crystal  symmetry  case  theory  remark  surface energy σ [J/m^2]
CuNi  C2/m  (001) surface plane, slab thickness = 8.5 Å  GGA-PBEsol  -  2.16
MoCaO4  I41/amd  (110) surface plane, slab thickness = 10.4 Å  GGA-PBEsol  -  0.50
PdPtHfMg  F-43m  (110) surface plane, slab thickness = 4.6 Å  PET-OMat-S (machine-learned potential)  -  1.26
SnZn2Sc2  P4/mbm  (100) surface plane, slab thickness = 6.8 Å  r2SCAN+SOC  doubtful: it includes the strain energy of another functional's geometry  1.27